Computed values

RuTlTeO6 (P312), (11-20) surface, 10.5 Å film by HSE => vacuum work function 6.1 eV
Ti4CoAg (P4/mmm), (101) surface, 11.3 Å film by r2SCAN+rVV10 => vacuum work function 3.5 eV
RuTa<sub>2</sub>N<sub>3</sub> (P-62m, #189), (10-10) surface plane, 17.7 Å thick layer by HSE12 => vacuum work function 4.7 eV
Bi<sub>2</sub>Rb<sub>3</sub>Cs<sub>3</sub>, film with its surfaces parallel to the (11-20) planes, about 10 Å thick, with potassium in place of the outermost cesium by r²SCAN => vacuum work function 2.6 eV
IrRuSrSi<sub>2</sub> (I-4m2, #119), (100) surface plane, 8.3 Å thick layer by LDA => vacuum work function 4.3 eV
inverse trirutile V<sub>2</sub>WO<sub>6</sub>, (100) surface plane, 7.0 Å thick layer by GGA-PBEsol => vacuum work function 5.3 eV
InTlSe, film with its surfaces parallel to the (100) planes, thickness ≈ 11 Å, indices referred to the ordered cell by LDA => vacuum work function 3.9 eV
CuAg<sub>4</sub> (Cmcm, #63), (001) surface plane, 6.0 Å thick layer by SOGGA => vacuum work function 4.3 eV
Mo<sub>2</sub>CrCN<sub>2</sub> (P-6m2, #187), (11-20) surface plane, 4.2 Å thick layer by r2SCAN+rVV10 => vacuum work function 4.2 eV
Ti<sub>3</sub>Hf<sub>2</sub>CN<sub>4</sub> (I4mm, #107), (110) surface plane, 4.4 Å thick layer by r2SCAN+SOC => vacuum work function 2.9 eV
Sc<sub>3</sub>O (R-3c, #167), (10-10) surface plane, 8.1 Å thick layer by SG4 => vacuum work function 3.0 eV
Ta2Te2Se, neutral Se vacancy in a sheet, 30-atom cell by r²SCAN (remark: doubtful) => vacuum work function 4.7 eV
MgNbOsGa (F-43m), (110) surface, 19.9 Å film by HISS+SOC => vacuum work function 4.3 eV
ZnPdRhFe (F-43m, #216), (110) surface plane, 4.2 Å thick layer by PBEsol+SOC => vacuum work function 4.8 eV
Ti2CSb (R-3m), (11-20) surface, 8.0 Å film by r2SCAN+rVV10 => vacuum work function 4.1 eV
Zn<sub>3</sub>Ti (P6<sub>3</sub>/mmc, #194), (0001) surface plane, 4.3 Å thick layer by GGA-PBEsol => vacuum work function 4.5 eV